rev-vdW-DF2 on r2SCAN+rVV10 geometries predicts that the reaction Si-Si + HCl → Si-Cl + H-Si of one molecule with one Si-Si bond in hydrogenated amorphous silicon, with 10% H (modelled as H12Si108) (at one 2.41 Å bond picked as typical, with the attacked Si bonded to 4 Si, and the leaving Si to 4 Si at angles of 90°, 107° and 118° to the bond) (remark: not checked against measurements; a learned potential made the glass; some cells of the glass have a lower form) has a pre-reactive complex energy relative to the separated reactants (free molecule and empty glass) of 0.23 eV.